Simulation summary

cobalt nickel arsenide (CoNiAs₂) (space group P3̄m1) by PBEsol -> shear modulus 63 GPa, Young's modulus 169 GPa